Calculated properties

Calculations on an In atom (bonded to 5 O; 2.83 Å from the defect) at an O vacancy (charge +2; the missing O was bonded to 4 In; nearest metals In at 2.5 Å, In at 2.6 Å, In at 2.6 Å, In at 2.8 Å and In at 3.3 Å) in amorphous In2O3 with r2SCAN meta-GGA (remark: not checked against measurements; a learned potential made the glass; without the cell's charged background, about 0.2 eV higher per unit of positive charge; with the core hole its sign may differ) yield an initial-state indium 1s core-electron binding energy minus its mean value in the film without defects of 0.28 eV and an initial-state In 1s core-level binding energy shift relative to the same atom in the defect-free structure of 0.07 eV.
Calculations on an In atom (bonded to 5 O; 3.58 Å from the defect) at an O vacancy holding two H (charge +2; as one H on metal and a hydroxyl; the missing O was bonded to 2 In and 1 Ga; nearest metals Ga at 1.7 Å, In at 2.0 Å, In at 2.3 Å, In at 3.6 Å and Zn at 4.6 Å) in InGaZnO₄ (amorphous, low density, 4.75 g/cm³) with r2SCAN meta-GGA (remark: not checked against measurements; a learned potential made the glass; without the cell's charged background, about 0.2 eV higher per unit of positive charge; with the core hole its sign may differ) yield an initial-state indium 1s core-electron binding energy minus its mean value in the film without defects of 0.05 eV and an initial-state In 1s core-level binding energy shift relative to the same atom in the defect-free structure of 0.02 eV.
With r2SCAN meta-GGA, we obtain for an In atom (bonded to 5 O; 3.28 Å from the defect) at interstitial H (charge -1; as H on metal; nearest metals In at 1.8 Å, Ga at 2.2 Å, Zn at 2.3 Å, In at 3.1 Å and In at 3.3 Å) in a-InGaZnO (In:Ga:Zn = 3:1:2) (remark: not checked against measurements; a learned potential made the glass; usually not the lowest form at this charge; without the cell's charged background, about 0.2 eV higher per unit of positive charge; with the core hole its sign may differ) an initial-state indium 1s core-electron binding energy minus its mean value in the film without defects of 0.24 eV and an initial-state In 1s core-level binding energy shift relative to the same atom in the defect-free structure of -0.11 eV.
Calculations on an In atom (bonded to 5 O; 2.61 Å from the defect) at interstitial H (charge -1; as a hydroxyl; nearest metals Zn at 2.5 Å, Zn at 2.6 Å, In at 2.6 Å, In at 2.8 Å and Ga at 2.8 Å) in a-InGaZnO (In:Ga:Zn = 2:1:1) with r2SCAN meta-GGA (remark: not checked against measurements; a learned potential made the glass; metals trap two of the electrons, and in HSE06 such forms are almost never as stable as charge +1; includes a lasting rearrangement of the glass; without the cell's charged background, about 0.2 eV higher per unit of positive charge; with the core hole its sign may differ) yield an initial-state indium 1s core-electron binding energy minus its mean value in the film without defects of -0.03 eV and an initial-state In 1s core-level binding energy shift relative to the same atom in the defect-free structure of 0.23 eV.
With r2SCAN meta-GGA, we obtain for an In atom (bonded to 5 O and 1 H; to 5 O without the defect; 1.84 Å from the defect) at interstitial H (charge -1; as H on metal; nearest metals Zn at 1.7 Å, In at 1.8 Å, Zn at 2.5 Å, In at 2.8 Å and Zn at 3.3 Å) in amorphous oxide of In and Zn in the atomic ratio 1:1 (remark: not checked against measurements; a learned potential made the glass; usually not the lowest form at this charge; without the cell's charged background, about 0.2 eV higher per unit of positive charge; with the core hole its sign may differ) an initial-state indium 1s core-electron binding energy minus its mean value in the film without defects of 0.09 eV and an initial-state In 1s core-level binding energy shift relative to the same atom in the defect-free structure of -0.22 eV.
With r2SCAN meta-GGA, we obtain for an In atom (bonded to 5 O; 3.92 Å from the defect) at an O vacancy holding two H (charge 0; as two H on metals; the missing O was bonded to 2 In and 1 Ga; nearest metals Ga at 1.9 Å, In at 2.1 Å, In at 2.2 Å, Ga at 3.6 Å and In at 3.7 Å) in amorphous oxide of In and Ga in the atomic ratio 1:1 (remark: not checked against measurements; a learned potential made the glass; with the core hole its sign may differ) an initial-state indium 1s core-electron binding energy minus its mean value in the film without defects of 0.09 eV and an initial-state In 1s core-level binding energy shift relative to the same atom in the defect-free structure of -0.07 eV.